First-principles data

When lithium tetrathioantimonate (Pmn2₁, No. 31) is calculated with r2SCAN, the compression modulus is 31 GPa.
When BiIrO₄ (C2/c, No. 15) is calculated with r2SCAN, the compression modulus is 109 GPa.
When GaSbO4 (Cmmm) is calculated with r2SCAN, the compression modulus is 210 GPa.
When MgZr4N5 (R-3m) is calculated with r2SCAN, the compression modulus is 229 GPa.
We ran r2SCAN on V₈AlC₄ (C2/m, No. 12) and found that its compression modulus is 215 GPa.
We ran r2SCAN on FeSb₂O₆ (P4₂/mnm, No. 136) and found that its compression modulus is 191 GPa.
When GeS (Pnma) is measured, the bulk modulus is 40.7 GPa (alpha-SnS type). We ran r²SCAN+D4 on orthorhombic germanium(II) sulfide and found that its compression modulus is 28 GPa.
We ran r²SCAN+rVV10 on Pd2Au3In3 (P-62m) and found that its compression modulus is 129 GPa.
We ran r2SCAN on ScZr₃N₄ (Cmmm, No. 65) and found that its compression modulus is 251 GPa.
We ran PBEsol on Na₂Sr₂Ag₁₅ (R3̄m, No. 166) and found that its compression modulus is 75 GPa.
We ran r2SCAN on LiMnHfSe₄ (Imma, No. 74) and found that its compression modulus is 47 GPa.
We ran r²SCAN+rVV10 on Hg3TeS2 (C2) and found that its compression modulus is 23 GPa.
We ran r²SCAN+rVV10 on HgGeS (Pmmn, No. 59) and found that its compression modulus is 25 GPa.
We ran r²SCAN+rVV10 on K₆CdTe₄ (P6₃mc, No. 186) and found that its compression modulus is 16 GPa.
When ludwigite-type Ni₂CrO₂(BO₃) is calculated with r²SCAN+U, the compression modulus is 199 GPa.
When MgMnF6 (R-3) is calculated with r²SCAN+U, the compression modulus is 32 GPa.